First-principles data

r2SCAN meta-GGA gives the (110) surface of Fe3Al5 (P4/mmm) (4.1 Å film) an E_surf of 1.5 J/m^2.

r²SCAN+rVV10 gives In6 Re1 Se7 (P1, no. 1) (middle pair) a shortest Re–Re distance of 4.235 angstrom.